Calculated properties

## In4AlPAs4 (Cm)
r²SCAN results
shortest distance from P to its first shell of neighbours: 2.447 Å
longest distance from P to its first shell of neighbours: 2.578 Å